Computed values

DFT-PBEsol run on tetragonal CrMn₂CGe [I4/mcm, no. 140], (100) facet, 10.4 Å film finished: magnetic moment = 0.84 μB/atom
PET-OMat-S+D3(BJ) (machine-learned potential) run on cubic AlCuIrNb [F4̄3m, no. 216] finished: lowest optical phonon frequency at Γ (imaginary shown as negative) = 108.2 cm^-1
r2SCAN+D3(BJ)-ATM run on Ti8In2C3N3 [P-3m1] finished: ΔH_f = -1.30 eV per atom
AM05 run on orthorhombic CuPt₂W [Cmmm, no. 65] finished: density of states within about 0.4 eV of the Fermi energy = 0.496 states/eV per atom
DFT (LDA) run on cubic Ti₃TaSr₄O₁₂ [Im3̄m, no. 229] finished: density of states within about 0.4 eV of the Fermi energy = 0.165 states/eV per atom
DFT (LDA) run on hexagonal Ti₃Zr₃SiAs₂ [P6̄2m, no. 189], (101̄0) facet, 17.9 Å film finished: work function = 3.82 eV
DFT-PBEsol run on monoclinic Ga₂Al₂In₃P₂As₅ [Cm, no. 8] finished: Hill shear modulus = 35.87 GPa, Young's modulus (Voigt–Reuss–Hill average) = 91.28 GPa, frequency of the highest optical mode at Γ in the computed cell = 415.6 cm^-1, enthalpy of mixing ΔH_mix from the Cm end members In₃Al₄P₂As₅ and In₃Ga₄P₂As₅ = -0.216 meV per atom, ν (Hill average) = 0.272, Vickers hardness (empirical model) = 5.416 GPa
DFT-HSE06 run on hexagonal MoTiCN [P6₃mc, no. 186], P_N, 1 in 8 finished: density of states within about 0.4 eV of the Fermi energy = 0.248 states/eV per atom, degree of spin polarisation around E_F = 18.30 %, cell spin magnetic moment = 8.904 μ_B, maximum site-projected spin moment = 0.544 μ_B
DFT (LDA) run on CdI2-type SiS₂ [P3̄m1, no. 164], two-dimensional (2D) nanosheet, 3 layers finished: valence band maximum below the vacuum level = 6.51 eV
MACE-MPA-0 (machine-learned potential) run on triclinic AlIn₆PSb₆ [P1, no. 1], Al_Sb⁰ (site 4 of 6), 28-atom cell, from the pure elements finished: formation enthalpy = 1.20 eV
DFT-r2SCAN run on orthorhombic TlRbCsCl₅ [Imm2, no. 44] finished: enthalpy of mixing ΔH_mix from the I4mm end members Cs₂TlCl₅ and Rb₂TlCl₅ = 2.190 meV per atom
DFT-PBEsol run on hexagonal NiPdCo₄ [P6̄m2, no. 187], (112̄0) facet, 7.6 Å film finished: magnetic moment = 1.33 μB/atom
optB88-vdW run on Te2O3F2 [P-1], Se substituting for O (site 3 of 3), 1 in 12 (remark: doubtful: it includes the strain energy of another functional's geometry) finished: energy of substitution = 3.38 eV
DFT-r2SCAN run on hexagonal PdCa₆Sb₂ [P6̄2m, no. 189], Sn_Sb, 16.7% Sn finished: density of states within about 0.4 eV of the Fermi energy = 0.591 states/eV per atom
MS1 run on tetragonal BiTi₂ [I4/mmm, no. 139], Pb_Bi, 1 in 10 finished: density of states within about 0.4 eV of the Fermi energy = 1.126 states/eV per atom
DFT-HSE06 run on tetragonal PdRuZr₂ [P4/mmm, no. 123] finished: density of states within about 0.4 eV of the Fermi energy = 0.655 states/eV per atom